Calculated properties

We ran transition-state theory on r2SCAN on r2SCAN+rVV10 geometries on one CO2 molecule in SiO2 (amorphous) (remark: not checked against measurements; a learned potential made the glass; uncertain by an order of magnitude or more; a real film may be far more permeable) and found that its log10 permeability in mol/(m s Pa) at 200 °C (dilute-gas limit, median of 5 cells) is -26.5, its log10 permeability in mol/(m s Pa) at 400 °C (dilute-gas limit, median of 5 cells) is -23.3 and its log10 permeability in mol/(m s Pa) at 900 °C (dilute-gas limit, median of 5 cells) is -19.9.
When a Zn atom (bonded to 4 O at 1.88 to 1.99 Å) in a-InGaZnO (In:Ga:Zn = 1:1:4) (defect-free quenched configuration #4) is calculated with r2SCAN with semicore states (remark: such values missed their lab check; a learned potential made the glass), the QCC C_Q for Zn-67 is 13.9 MHz.
When the prereaction complex for the ligand exchange IrCl(CO)3(g) + Al(CH3)3(g) → Ir(CH3)(CO)3(g) + Al(CH3)2Cl(g) (in the singlet electronic state) is calculated with ωB97X-D3(BJ), the interatomic distance R(Ir-Cl) for the bond cleaved during the reaction is 2.36 angstrom, the Ir-Cl MBO (bond broken on reaction) is 0.57, the interatomic distance R(Al-C) for the bond cleaved during the reaction is 1.98 angstrom, the Al-C MBO (bond broken on reaction) is 1.01, the d(Ir–C) for the bond formed by the reaction is 3.54 angstrom and the MBO of the Ir–C bond that forms in the reaction is 0.00.
We ran ωB97X-D3(BJ) on the gas-phase reaction Ru(chd)(CO)2 + Si(OH)3(Si(OH)3) → Ru(Si(OH)3)2(chd)(CO)2 (second reactant: a molecular model of an oxygen vacancy, which is an Si-Si bond; surface modeled: silica; chd: 1,3-cyclohexadiene) and found that its Ru partial charge in the first reactant (Hirshfeld scheme) is 0.30 e, its reacting Si–Si bond distance in reactant 2 is 2.32 angstrom, its Mayer bond order of the reactive silicon–silicon bond in reactant 2 is 0.88 and its reaction-site Si charge in the second reactant from Hirshfeld population analysis is 0.42 e.
We ran rev-vdW-DF2 on Co_3 on H-terminated Si(100)-(2×1), one H per dimer atom (lowest-energy configuration found, surface reaction allowed) (remark: the same calculation in r2SCAN+rVV10 missed its lab check; an atom lies within the surface; it reacts with the surface, and a lower structure may well be missing) and found that its binding energy per atom relative to isolated adatoms (positive = bound) is 0.19 eV, its ΔE per atom relative to bulk metal is 1.08 eV and its E_bind per atom, free-atom reference (positive = stable) is 4.10 eV.
We ran r2SCAN-D4//ωB97X-D3(BJ) on the gas-phase ion-pair formation e⁻ + Mo(CO)4(PMe3) → Mo(CO)3(PMe3)⁻ + CO⁺ + e⁻ (remark: not checked against measurements) and found that its thermodynamic threshold energy at 0 K is 14.50 eV.
When the aqueous cleavage of the Ti-N bond of Ti(OH)3-NHTi(OH)3 (a cluster model of the oxidised surface of a nitride of Ti) by acetic acid (3 additional explicit H₂O, etchant at 1 mol L⁻¹, path starting with binding of the new group at the metal center) is calculated with LC-ωPBE-D3(BJ)/SMD//B3LYP-D4 (remark: this method missed its lab check; a lower path may exist; the metal has fewer neighbors than in many solids, so may react far more easily than its film; the metal may hold too few waters; ωB97M-V's barriers on metals are below measured ones; forms with a further bridge, which can be much lower, were left out), the activation free energy at 25 °C (largest rise from the reactants or any earlier minimum) is 25.4 kJ mol⁻¹ and the log10(k_Eyring/s⁻¹) per bond at 25 °C with 1 mol/L etchant is 8.3.
When the transition state of the gas-phase ligand exchange Cu(acac)2 + SiH3N(CH3)2 → Cu(N(CH3)2)(acac) + SiH3OC(CH3)(CHC(CH3)(O)) (doublet path; acac: acetylacetonate) is calculated with ωB97X-D3(BJ), the r(Cu–O) for the bond being broken is 2.37 angstrom, the Mayer bond index of the breaking Cu···O bond is 0.17, the r(Si–N) for the bond being broken is 2.72 angstrom, the Mayer bond index of the breaking Si···N bond is 0.15, the length of the forming Cu–N bond is 1.83 angstrom and the MBO(Cu···N) for the bond being formed is 0.89.
We ran r2SCAN on an O atom (neighbours Ga at 1.85 Å (which has 4 O), Zn at 1.91 Å (3 O), Zn at 2.06 Å (4 O), Zn at 2.08 Å (3 O); 3.04 Å from the defect) at an O vacancy (charge 0; the missing O was bonded to 1 Ga and 3 Zn; nearest metals Ga at 1.6 Å, Zn at 1.7 Å, Zn at 2.5 Å, Zn at 2.6 Å and Zn at 3.7 Å) in low-density a-InGaZnO4 (ρ = 5.24 g/cm³) (remark: such values missed their lab check; a learned potential made the glass) and found that its ¹⁷O quadrupolar coupling constant C_Q is 2.42 MHz and its η (EFG) is 0.81.
When the gas-phase dissociative electron attachment e⁻ + SiH(OMe)3 → Si(OMe)3⁻ + H is calculated with B2GP-PLYP-D3(BJ)//ωB97X-D3(BJ) (remark: not checked against measurements), the thermodynamic threshold energy at 0 K is 2.75 eV.
When an O atom (of a hydroxyl; neighbours Ga at 2.00 Å (which has 5 O), In at 2.22 Å (6 O), In at 2.26 Å (5 O); H at 0.983 Å; 0.98 Å from the defect) at interstitial H (charge -1; as a hydroxyl; nearest metals Ga at 2.3 Å, In at 2.4 Å, Zn at 2.7 Å, In at 2.7 Å and Zn at 2.8 Å) in amorphous In-Ga-Zn oxide (In:Ga:Zn = 2:1:2) is calculated with LAK on r2SCAN geometries (remark: such values missed their lab check; a learned potential made the glass; it may ionize in a larger cell; metals trap two of the electrons, and in HSE06 such forms are almost never as stable as charge +1), the ¹⁷O quadrupolar coupling constant C_Q is -5.48 MHz and the η (EFG) is 0.19.
When an O atom (bonded to 3 In; 3.28 Å from the defect) at an O vacancy (charge +2; the missing O was bonded to 3 In; nearest metals In at 2.4 Å, In at 2.6 Å, In at 2.8 Å, In at 3.8 Å and In at 3.9 Å) in amorphous In2O3 is calculated with HSE06 on r2SCAN geometries (remark: such values missed their lab check; a learned potential made the glass), the ¹⁷O quadrupolar coupling constant C_Q is 2.76 MHz.
When PdSn in Pnma (r2SCAN structure, axes b < a < c) is calculated with r2SCAN, the areal ballistic conductance for transport normal to the (001) plane is 0.370 ×10¹⁵ S/m², the areal ballistic conductance for transport normal to the (100) plane is 0.451 ×10¹⁵ S/m², the areal ballistic conductance for transport normal to the (010) plane is 0.452 ×10¹⁵ S/m², the areal ballistic conductance for transport normal to the (110) plane is 0.474 ×10¹⁵ S/m², the areal ballistic conductance for transport normal to the (101) plane is 0.455 ×10¹⁵ S/m² and the areal ballistic conductance for transport normal to the (011) plane is 0.442 ×10¹⁵ S/m².
We ran r2SCAN on antipolar orthorhombic (Pbca) ZrO2 with Gd on 6.25% of the cation sites and Ta on 6.25% of the cation sites (stress-free, one quasi-random Zr28Gd2Ta2O64 cell) (remark: not checked against measurements) and found that its minimum pseudocubic lattice parameter is 5.060 angstrom, its intermediate pseudocubic lattice constant is 5.111 angstrom and its long-axis lattice parameter of the pseudocubic cell is 5.275 angstrom.
When N on the Si site in β-Si3N4 in P63/m, #176 (N↑ − N↓ equivalent to 1 μB at q = +2 and 0 μB at q = +1) is calculated with HISS, the configuration-coordinate difference ΔQ between the q = +2 and q = +1 equilibrium geometries is 4.34 amu^½ Å and the maximum ionic displacement between the +2 and +1 charge states is 0.73 angstrom.
When a vacancy of O next to a vacancy of O in monoclinic ZrO2 in P21/c (in its lowest form at each charge) is calculated with r2SCAN (remark: the supercell may bias an open shell's anisotropy; not checked against measurements), the strain derivative of the defect formation energy, dE_f/dε, for biaxial tension in the (001) plane, q = +1, E_F at the VBM is 36 meV/% and the slope of defect formation energy vs. tensile strain, uniaxial stress along [100], charge +1, Fermi level at the valence band edge is 38 meV/%.
We ran r2SCAN ΔSCF on a random atom in amorphous In-Ga-Zn oxide (In:Ga:Zn = 5:1:3) (defect-free) (remark: not checked against measurements; a learned potential made the glass) and found that its mean O 1s binding-energy shift of the 3 sites coordinated by 2 In and 1 Ga, referenced to the mean for O in the defect-free film is 0.03 eV, its O 1s ⟨ΔE_b⟩ over the 3 sites with bonds to 2 In, 1 Ga and 1 Zn (zero at the mean O binding energy of the film without defects) is 0.29 eV, its mean O 1s binding-energy shift of the 3 sites coordinated by 2 In and 1 Zn, referenced to the mean for O in the defect-free film is -0.62 eV, its mean O 1s binding-energy shift of the 7 sites coordinated by 2 In and 2 Zn, referenced to the mean for O in the defect-free film is 0.12 eV, its O 1s BE shift vs. the defect-free film's O mean (average of the 4 sites with 3 In as bonded neighbors) is -0.50 eV and its mean O 1s binding-energy shift of the 5 sites coordinated by 3 In and 1 Zn, referenced to the mean for O in the defect-free film is -0.03 eV.
When a freestanding (100)-oriented cubic fluorite CeO2 (Fm-3m) film 8 cation layers thick (pristine surface) is calculated with one-shot HSE06 on r2SCAN+rVV10 orbitals and geometries (remark: not checked against measurements), the surface formation energy (mean of both faces) is 1.52 J/m2 and the energy relative to the bulk cubic (fluorite, Fm-3m) phase is 349.9 meV per cation.
When a substitutional Cu atom in diamond (C) (q = -1, spin state 2S = 2) is calculated with r2SCAN (remark: rough, as its spin state depends on the k-points), the on-site force constant of Cu along the softest direction is 28.8 eV/Å², the intermediate principal value of the onsite force-constant tensor Φ_ii of the copper atom is 30.0 eV/Å² and the Cu self-force constant along the stiffest principal axis is 42.5 eV/Å².
When a full inhibitor layer of aniline (bound by aniline → C6H6N* + H*) on clean RuO2(110) (surface cell area 1.18 nm², 1.7 molecules nm⁻²) is calculated with r2SCAN+rVV10 (remark: another form of the layer is likelier), the work function φ is 4.57 eV.
When TiO2 (rutile phase, 8-f.u. supercell, 5 Ti replaced with Zr) (single SQS, zero stress, space group Imm2, ideal rutile axes with a ≤ b) is calculated with PBEsol (remark: not checked against measurements; the cell is polar, so this may be a frozen ferroelectric's response; undoped rutile TiO2 comes out much too soft; includes local shifts around the defects), the P_ion (formal charges) is 12.3 μC/cm².
We ran r2SCAN on V_O–2H complex near the interface of a-HfO2 on a-InGaZnO4 (0.0 Å into the a-HfO2 from interface 1) (remark: one site in one model; includes a wider rearrangement of the stack; a lower structure may be missing; the passivant doesn't stay bonded at the defect; its depth differs with its charge; not checked against measurements) and found that its −ΔE for the capture of 2 free H atoms, E_F at the VBM of a-InGaZnO4 is 9.30 eV, its binding energy of 2 H relative to free atoms (positive = bound), with the Fermi level at midgap of amorphous InGaZnO4 is 7.79 eV and its energy required to remove 2 H as free atoms, with E_F at the CBM of amorphous InGaZnO4 is 6.28 eV.
We ran r2SCAN + Landauer transport on B-decorated Σ3 (112)[1-10] coherent twin boundary of bcc Mo (interstitial site, solute coverage 2.74 atoms/nm²) (remark: this method missed its lab check on pure metals' clean boundaries; may not be converged) and found that its solute-induced increase in specific grain boundary resistance is 0.087 fΩ m², its AR is 0.747 fΩ m², its mean electron reflectivity is 47.3 % and its Landauer conductance divided by cross-sectional area is 0.6325 ×10¹⁵ S/m².
We ran RPBE on rescaled rev-vdW-DF2 geometries on subsurface interstitial O under the Ni-terminated δ-Ni2Si(100) surface (axes b < a < c, the most weakly bound atom of an adsorbed layer of 5.7 O atoms/nm² (3 per cell), with the others left on the surface, most stable site 2.15 to 4.3 Å deep) (remark: the same calculation in rev-vdW-DF2 missed its lab check on pure metals; reference state: metastable, as a structure with a displaced host atom lies lower) and found that its energy relative to adsorbed O is 2.44 eV.